Relaxed structures from a DFT study of interstitial Be at the In core of the 90° Shockley partial in InP (F-43m)

They can include metastable forms and reference structures, such as a clean host or a free molecule. Learned potentials proposed many of the starting structures, and made any amorphous part.

The defect in the dipole's cell (BeIn288P288, charge +3, net moment 1 μB), relaxed in r2SCAN:
577
Lattice="20.4103 -20.5032 0.021 22.9027 20.5032 -0.0398 0 0 16.707" pbc="T T T"
P 21.2 -17.518 0.016
In 23.583 -16.644 0.032
P 16.275 -14.087 0.016
P 23.496 -14.089 0.016
In 18.692 -13.233 0.016
In 25.866 -13.175 0.024
P 11.414 -10.661 0.03
P 18.671 -10.671 0.009
P 25.866 -10.635 0.007
In 21.085 -9.818 0.007
In 28.273 -9.817 0.005
P 28.304 -7.267 0.003
In 8.952 -6.36 0.026
In 23.546 -6.392 -0.002
In 30.702 -6.428 0.025
P 30.781 -3.865 0.009
P 37.689 -3.929 0.002
P 8.857 -3.789 0.033
In 3.952 -2.981 0.024
In 1.095 0.432 0.006
P 36.873 2.939 -0.002
P 7.88 3.023 0.007
In 24.508 3.876 -0.016
In 39.284 3.856 -0.02
In 17.459 3.965 -0.011
P 10.275 6.392 -0.014
P 24.607 6.43 -0.006
P 31.882 6.365 0.043
P 17.463 6.487 0.002
In 12.664 7.252 -0.002
In 19.862 7.314 -0.005
In 27.029 7.275 0.002
In 34.304 7.254 -0.001
P 12.648 9.784 -0.003
P 27.057 9.837 -0.002
P 19.847 9.854 0.004
In 15.042 10.631 0.037
In 22.246 10.708 -0.007
In 29.475 10.692 0.014
P 22.182 13.261 -0.011
P 29.444 13.261 -0.004
In 17.389 14.029 -0.001
In 24.586 14.109 -0.014
P 24.449 16.666 -0.031
In 19.633 17.496 -0.027
In 11.279 -2.904 0.077
P 3.529 -0.439 0.079
In 8.139 0.484 0.131
In 31.867 3.785 0.115
In 10.243 3.857 0.051
P 15.003 13.174 0.091
In 33.183 -3.085 0.29
P 10.494 -0.453 0.551
P 33.93 -0.615 0.904
P 36.001 -0.628 1.746
P 12.768 -3.761 2.01
In 15.265 -2.945 2.04
P 30.051 -0.497 2.004
P 15.794 -0.415 2.038
In 25.406 0.45 1.987
In 40.844 0.451 2.047
P 17.615 -17.505 2.098
In 20.019 -16.642 2.109
P 19.904 -14.089 2.103
P 27.068 -14.045 2.087
In 15.024 -13.265 2.105
In 22.304 -13.231 2.106
P 15.032 -10.682 2.099
P 22.281 -10.677 2.094
P 29.45 -10.69 2.083
In 31.856 -9.893 2.094
In 10.209 -9.768 2.124
In 17.459 -9.826 2.099
In 24.676 -9.808 2.099
P 31.843 -7.361 2.094
P 17.52 -7.256 2.096
P 24.719 -7.257 2.086
P 10.225 -7.176 2.112
In 19.948 -6.407 2.088
In 27.122 -6.423 2.088
In 12.672 -6.34 2.064
P 27.229 -3.866 2.072
P 5.21 -3.816 2.12
P 20.104 -3.844 2.084
In 36.511 -3.14 2.105
In 22.532 -2.968 2.072
In 29.624 -3.037 2.093
P 22.964 -0.429 2.051
In 18.225 0.439 2.058
P 11.431 2.784 2.058
P 4.358 2.985 2.095
P 18.516 2.989 2.077
P 25.714 2.996 2.061
In 35.539 3.723 2.084
In 28.17 3.829 2.073
In 6.702 3.922 2.088
In 13.772 3.854 2.082
In 20.92 3.864 2.076
P 35.504 6.322 2.074
P 13.821 6.399 2.086
P 21.01 6.418 2.083
P 28.244 6.396 2.084
In 16.227 7.245 2.093
In 30.677 7.24 2.136
In 9.053 7.278 2.051
In 23.415 7.287 2.084
P 16.233 9.789 2.117
P 23.437 9.845 2.084
P 30.702 9.824 2.102
In 18.627 10.659 2.094
In 25.848 10.7 2.086
P 18.578 13.21 2.096
P 25.808 13.262 2.077
In 20.964 14.087 2.08
In 28.22 14.125 2.087
P 20.831 16.642 2.063
In 23.215 17.513 2.058
P 22.844 20.062 2.058
In 34.224 -6.536 2.224
In 7.62 -2.902 2.153
In 4.71 0.439 2.174
Be 11.331 0.615 2.239
P 7.147 -0.37 2.298
P 33.031 2.887 2.252
P 34.164 -4.001 2.41
In 32.353 0.418 2.652
P 12.262 -0.37 3.872
In 28.836 0.43 4.038
In 37.075 0.43 3.994
In 11.608 -2.859 4.113
P 26.452 -0.443 4.125
P 39.555 -0.436 4.06
In 21.784 0.444 4.145
In 14.646 0.461 4.135
In 39.277 3.842 4.138
In 10.268 3.932 4.119
P 10.265 6.463 4.125
In 19.631 17.528 4.138
P 21.212 -17.514 4.198
In 23.601 -16.646 4.208
P 16.269 -14.101 4.187
P 23.497 -14.096 4.194
In 18.686 -13.242 4.188
In 25.885 -13.233 4.193
P 11.418 -10.679 4.201
P 18.673 -10.682 4.182
P 25.85 -10.688 4.183
In 28.25 -9.877 4.178
In 13.834 -9.785 4.186
In 21.085 -9.827 4.181
P 21.14 -7.269 4.172
P 28.251 -7.338 4.176
P 13.869 -7.199 4.174
In 30.661 -6.591 4.189
In 16.313 -6.368 4.174
In 23.545 -6.399 4.172
In 9.021 -6.242 4.2
P 30.641 -4.07 4.165
P 37.698 -3.903 4.207
P 16.432 -3.792 4.168
P 23.689 -3.845 4.16
P 9.051 -3.624 4.202
In 3.922 -2.992 4.197
In 18.907 -2.975 4.164
In 26.097 -2.988 4.159
P 3.513 -0.45 4.224
P 19.335 -0.435 4.169
In 1.108 0.439 4.179
P 29.358 2.949 4.183
P 14.945 2.994 4.152
P 22.086 2.991 4.162
P 36.842 2.973 4.154
P 7.878 3.107 4.161
In 17.342 3.859 4.155
In 24.511 3.861 4.152
P 17.41 6.404 4.178
P 24.616 6.422 4.165
P 31.877 6.353 4.247
In 34.306 7.234 4.17
In 12.656 7.294 4.16
In 19.812 7.264 4.167
In 27.037 7.283 4.169
P 12.642 9.824 4.173
P 19.826 9.813 4.177
P 27.077 9.852 4.169
In 15.051 10.62 4.21
In 22.224 10.683 4.171
In 29.499 10.73 4.181
P 22.169 13.238 4.167
P 29.504 13.316 4.166
In 17.391 14.047 4.19
In 24.57 14.093 4.162
P 24.427 16.648 4.15
In 31.851 3.774 4.336
P 15.024 13.154 4.265
In 8.318 0.586 4.398
In 32.927 -3.124 4.49
P 32.256 -0.635 5.127
In 10.826 0.604 5.69
P 30.178 -0.633 5.947
P 36.123 -0.499 6.143
P 20.107 -3.847 6.241
In 29.585 -3.126 6.238
In 22.534 -2.974 6.248
P 22.941 -0.434 6.233
In 40.791 0.438 6.155
In 25.358 0.46 6.233
P 11.419 3.042 6.206
P 25.691 3.003 6.249
In 13.792 3.901 6.211
In 20.899 3.852 6.245
In 28.133 3.857 6.244
P 13.833 6.437 6.241
In 9.067 7.264 6.234
P 25.797 13.244 6.248
In 28.21 14.1 6.246
P 20.823 16.653 6.231
In 23.208 17.521 6.235
P 22.818 20.069 6.206
P 17.585 -17.513 6.272
In 19.997 -16.653 6.279
P 19.892 -14.097 6.28
P 27.08 -14.057 6.29
In 15.068 -13.227 6.279
In 22.296 -13.24 6.28
P 15.053 -10.659 6.269
P 22.273 -10.685 6.273
P 29.456 -10.696 6.268
In 31.854 -9.876 6.287
In 10.213 -9.775 6.287
In 17.475 -9.812 6.267
In 24.669 -9.82 6.267
P 24.707 -7.271 6.263
P 31.845 -7.34 6.299
P 10.225 -7.18 6.282
P 17.528 -7.248 6.251
In 27.113 -6.456 6.267
In 19.955 -6.406 6.257
In 12.663 -6.314 6.268
P 27.194 -3.904 6.258
P 5.194 -3.845 6.271
P 12.732 -3.717 6.272
In 36.504 -3.046 6.279
In 7.6 -2.936 6.267
In 15.24 -2.949 6.284
P 15.671 -0.402 6.301
In 4.625 0.442 6.323
In 18.15 0.438 6.253
P 4.382 2.993 6.274
P 18.48 2.981 6.25
In 35.633 3.845 6.284
In 6.746 3.906 6.269
P 20.997 6.407 6.254
P 28.232 6.416 6.264
P 35.553 6.406 6.261
In 16.235 7.263 6.266
In 23.407 7.273 6.251
In 30.663 7.265 6.311
P 16.24 9.803 6.298
P 23.43 9.83 6.257
P 30.698 9.84 6.275
In 18.636 10.656 6.266
In 25.842 10.683 6.256
P 18.588 13.202 6.268
In 20.967 14.096 6.252
In 34.235 -6.526 6.368
P 7.011 -0.435 6.359
P 33.216 2.94 6.434
P 34.188 -3.985 6.487
In 33.843 0.465 6.825
P 10.625 -0.458 8.068
P 26.651 -0.437 8.241
In 29.139 0.436 8.185
In 37.355 0.407 8.18
P 13.89 -7.231 8.333
In 16.332 -6.407 8.346
P 16.482 -3.844 8.331
P 23.699 -3.837 8.337
In 11.281 -2.964 8.281
In 18.936 -2.993 8.335
In 26.109 -2.964 8.338
P 19.366 -0.456 8.296
P 39.741 -0.45 8.296
In 21.781 0.447 8.307
P 22.076 2.993 8.333
P 29.394 2.977 8.309
P 14.953 3.146 8.342
In 10.279 3.908 8.306
In 17.381 3.908 8.339
In 24.5 3.871 8.335
In 39.281 3.858 8.337
P 10.263 6.44 8.33
P 24.6 6.424 8.345
In 12.656 7.273 8.328
In 19.834 7.286 8.345
P 12.649 9.802 8.344
In 22.234 10.694 8.345
P 22.176 13.25 8.341
P 29.436 13.249 8.344
In 24.579 14.101 8.336
P 24.443 16.657 8.322
In 19.633 17.498 8.328
P 21.205 -17.515 8.365
In 23.592 -16.642 8.366
P 16.273 -14.086 8.375
P 23.503 -14.088 8.367
In 18.691 -13.233 8.37
In 25.879 -13.183 8.353
P 11.413 -10.667 8.381
P 18.671 -10.671 8.362
P 25.871 -10.642 8.356
In 13.839 -9.807 8.36
In 21.085 -9.82 8.36
In 28.279 -9.827 8.353
P 21.138 -7.26 8.35
P 28.307 -7.275 8.357
In 8.946 -6.382 8.372
In 23.548 -6.396 8.351
In 30.703 -6.43 8.375
P 30.781 -3.866 8.362
P 37.689 -3.926 8.356
P 8.851 -3.814 8.369
In 3.946 -2.989 8.364
P 3.494 -0.452 8.407
In 1.071 0.434 8.356
In 8.199 0.451 8.412
In 14.729 0.636 8.421
P 36.871 2.939 8.354
P 7.926 3.005 8.352
P 17.432 6.443 8.353
P 31.881 6.362 8.396
In 34.304 7.25 8.352
In 27.023 7.269 8.354
P 19.836 9.833 8.357
P 27.051 9.83 8.35
In 15.046 10.639 8.386
In 29.47 10.681 8.365
P 15.005 13.181 8.443
In 17.391 14.032 8.352
In 31.868 3.782 8.468
In 33.183 -3.085 8.643
P 33.928 -0.614 9.258
In 12.074 0.571 9.841
P 35.999 -0.627 10.102
P 12.744 -3.752 10.309
In 25.417 0.449 10.324
P 27.071 -14.035 10.435
P 22.283 -10.677 10.447
P 29.453 -10.684 10.447
In 31.858 -9.885 10.443
In 24.679 -9.81 10.447
P 31.843 -7.355 10.449
P 17.517 -7.259 10.446
P 24.72 -7.259 10.439
In 19.946 -6.411 10.439
In 27.124 -6.427 10.441
In 12.669 -6.34 10.396
P 27.23 -3.869 10.426
P 20.105 -3.849 10.429
In 15.265 -2.972 10.397
In 22.534 -2.969 10.421
In 29.625 -3.039 10.447
P 15.886 -0.453 10.403
P 30.049 -0.498 10.357
P 22.978 -0.432 10.37
In 18.299 0.446 10.397
In 40.845 0.453 10.406
P 4.363 2.984 10.435
P 11.425 3.004 10.423
P 18.507 2.993 10.423
P 25.718 2.996 10.407
In 35.539 3.724 10.44
In 28.173 3.829 10.423
In 6.699 3.937 10.379
In 20.917 3.867 10.423
In 13.784 3.968 10.444
P 35.503 6.323 10.43
P 21.006 6.419 10.435
P 28.244 6.396 10.436
P 13.84 6.485 10.436
In 9.055 7.286 10.4
In 16.255 7.278 10.446
In 23.412 7.287 10.435
P 23.434 9.843 10.437
In 18.639 10.671 10.447
In 25.846 10.697 10.438
P 18.583 13.22 10.449
P 25.804 13.259 10.43
In 20.969 14.091 10.433
In 28.217 14.115 10.435
P 20.834 16.646 10.417
In 23.219 17.515 10.41
P 22.846 20.063 10.419
P 17.618 -17.503 10.452
In 20.023 -16.641 10.458
P 19.906 -14.088 10.455
In 15.021 -13.259 10.463
In 22.307 -13.232 10.455
P 15.028 -10.675 10.462
In 10.209 -9.775 10.475
In 17.458 -9.828 10.451
P 10.223 -7.183 10.461
P 5.206 -3.825 10.467
In 36.511 -3.138 10.459
In 7.624 -2.953 10.488
P 7.146 -0.412 10.544
In 4.696 0.436 10.463
In 30.677 7.239 10.489
P 16.244 9.815 10.469
P 30.701 9.822 10.455
In 34.224 -6.532 10.577
P 33.031 2.887 10.607
P 34.163 -3.998 10.765
In 32.35 0.418 11.006
P 12.525 -0.532 12.15
P 39.558 -0.435 12.418
In 28.833 0.431 12.39
In 37.077 0.431 12.35
P 21.216 -17.516 12.547
P 16.27 -14.098 12.542
P 23.497 -14.098 12.546
In 18.688 -13.242 12.541
In 25.878 -13.225 12.54
P 18.673 -10.681 12.536
P 25.849 -10.683 12.537
In 28.25 -9.876 12.541
In 13.827 -9.761 12.545
In 21.085 -9.826 12.534
P 21.139 -7.267 12.525
P 28.252 -7.337 12.534
P 13.851 -7.164 12.537
In 30.661 -6.59 12.545
In 16.312 -6.382 12.526
In 23.544 -6.397 12.524
P 30.64 -4.069 12.521
P 16.44 -3.811 12.517
P 23.688 -3.841 12.512
In 3.932 -2.989 12.549
In 11.615 -2.974 12.474
In 18.918 -2.979 12.512
In 26.097 -2.985 12.51
P 19.426 -0.449 12.486
P 26.447 -0.438 12.475
In 1.135 0.438 12.528
In 21.852 0.448 12.479
In 14.862 0.476 12.522
P 14.959 3.019 12.49
P 22.102 2.999 12.502
P 29.359 2.95 12.536
P 36.844 2.974 12.508
P 7.801 3.175 12.533
In 39.28 3.844 12.492
In 17.366 3.871 12.517
In 24.524 3.867 12.498
In 10.185 3.995 12.464
P 17.422 6.414 12.532
P 24.622 6.428 12.515
P 10.272 6.498 12.516
In 34.307 7.239 12.525
In 12.675 7.322 12.523
In 19.825 7.273 12.525
In 27.042 7.286 12.52
P 12.64 9.845 12.532
P 19.832 9.821 12.531
P 27.079 9.856 12.522
In 22.23 10.689 12.526
In 29.5 10.73 12.535
P 22.175 13.244 12.521
P 29.501 13.316 12.519
In 17.394 14.052 12.543
In 24.576 14.099 12.517
P 24.436 16.655 12.503
In 19.634 17.531 12.492
In 23.602 -16.648 12.553
P 11.417 -10.673 12.557
In 9.02 -6.263 12.552
P 37.7 -3.899 12.56
P 9.046 -3.636 12.553
P 3.557 -0.439 12.563
P 31.878 6.356 12.602
In 15.055 10.629 12.564
P 15.025 13.161 12.619
In 8.04 0.647 12.659
In 31.852 3.776 12.69
In 32.925 -3.122 12.845
In 10.72 0.818 13.158
P 32.252 -0.634 13.483
P 30.173 -0.631 14.302
P 36.12 -0.5 14.496
In 40.807 0.438 14.508
P 17.591 -17.513 14.623
In 20.003 -16.654 14.632
P 19.893 -14.098 14.632
In 15.067 -13.22 14.631
In 22.295 -13.24 14.634
P 15.051 -10.65 14.621
P 22.272 -10.684 14.626
P 29.456 -10.695 14.634
In 10.217 -9.764 14.644
In 17.477 -9.812 14.622
In 24.666 -9.818 14.622
P 24.705 -7.268 14.616
P 10.232 -7.164 14.643
P 17.527 -7.248 14.608
In 19.954 -6.403 14.611
In 27.109 -6.449 14.621
P 27.191 -3.897 14.612
P 5.203 -3.833 14.63
P 20.11 -3.843 14.596
In 29.583 -3.124 14.593
In 15.271 -2.954 14.634
In 22.537 -2.968 14.601
In 36.503 -3.047 14.633
In 7.616 -2.949 14.63
P 15.916 -0.448 14.606
P 22.95 -0.428 14.599
In 18.326 0.447 14.586
In 25.365 0.465 14.592
P 4.355 2.985 14.634
P 11.454 2.955 14.605
P 18.527 2.999 14.6
P 25.695 3.009 14.602
In 35.634 3.847 14.638
In 13.86 3.922 14.58
In 20.935 3.868 14.592
In 28.136 3.861 14.597
P 13.839 6.45 14.599
P 21.016 6.421 14.61
P 28.235 6.421 14.618
P 35.553 6.409 14.615
In 9.057 7.268 14.631
In 16.251 7.271 14.621
In 23.423 7.284 14.604
P 23.44 9.841 14.611
P 30.702 9.849 14.631
In 18.64 10.662 14.619
In 25.851 10.692 14.61
P 18.591 13.208 14.621
P 25.805 13.254 14.603
In 20.971 14.1 14.605
In 28.217 14.109 14.605
P 20.829 16.657 14.584
In 23.215 17.525 14.588
P 22.84 20.074 14.558
P 27.064 -14.025 14.653
In 31.855 -9.874 14.654
P 31.844 -7.34 14.658
In 34.236 -6.526 14.724
In 12.661 -6.269 14.652
P 12.721 -3.641 14.699
P 7.061 -0.427 14.731
In 4.644 0.433 14.689
In 6.684 3.952 14.666
In 30.666 7.271 14.665
P 16.242 9.81 14.651
P 34.188 -3.986 14.841
P 33.216 2.942 14.788
In 33.841 0.466 15.179
In 12.239 0.906 16.144
In 29.135 0.439 16.543
In 37.356 0.407 16.529
P 39.743 -0.451 16.642
P 26.645 -0.431 16.606
In 14.923 0.672 16.636
In 13.838 -9.799 16.713
P 21.137 -7.257 16.705
P 13.891 -7.22 16.696
In 16.336 -6.403 16.705
P 16.491 -3.84 16.694
P 23.696 -3.832 16.693
In 18.944 -2.986 16.691
In 26.106 -2.959 16.694
P 19.391 -0.451 16.696
In 21.798 0.452 16.686
P 22.087 2.999 16.691
P 29.392 2.98 16.665
P 15.066 3.195 16.693
